{"formula": "CaBiO₃", "sg": "R3, rhombohedral", "case": "at 10 GPa", "xc": "GGA-PBEsol", "static dielectric constant ε_0": 16}
{"formula": "Hf2NbC3", "sg": "P-3m1", "case": "+0.8% uniaxial strain along [0001]", "xc": "HSE", "D(E) averaged from about 0.2 eV below to about 0.2 eV above E_F [states/eV per atom]": 0.202, "ΔE vs. the undeformed cell [meV/atom]": 1.171, "tension-positive uniaxial stress [GPa]": 3.925}
{"formula": "Li₂CaMgCl₆", "sg": "R3, rhombohedral", "xc": "PET-MAD-S 1.6+D3(BJ) (machine-learned potential)", "mean atomic volume [Å³/atom]": 21}
{"formula": "Cu₂CdSnS₂Se₂", "sg": "C2, monoclinic", "case": "+1.5% biaxial strain in the (001) plane", "xc": "SOGGA", "remark": "without LO-TO splitting", "highest optical phonon frequency at Γ [cm^-1]": 315}
{"formula": "Sc₄HfCd", "sg": "P4/mmm, tetragonal", "xc": "GGA-PBEsol", "elastic constant C33 [GPa]": 95.37, "elastic constant C44 [GPa]": 55.16, "isotropically averaged Drude plasma energy [eV]": 3.089, "unscreened plasma energy in the basal plane [eV]": 3.484, "Drude ħω_p (c-axis component) [eV]": 2.087, "⟨ρλ⟩ (orientational average) [10⁻¹⁶ Ω m²]": 12.95}
{"formula": "Zr6Ta3Ir2Rh", "sg": "Cmmm", "xc": "LDA", "remark": "doubtful: it includes the strain energy of another functional's geometry", "mixing energy relative to Zr₂TaRh and Zr₂TaIr in the P4/mmm structure [meV/atom]": -4.272}
{"formula": "TaZr₂Ge₆", "sg": "C222, orthorhombic", "xc": "GGA-PBEsol", "frequency of the lowest Γ-point optical mode (negative values denote imaginary frequencies) [cm^-1]": 89.10, "electron-phonon coupling constant λ": 0.307, "electronic MFP λ_e (T = 300 K) [nm]": 10.69}
{"formula": "CuGaSn", "sg": "F4̄3m, cubic", "xc": "r²SCAN", "formation energy [eV per atom]": 0.0}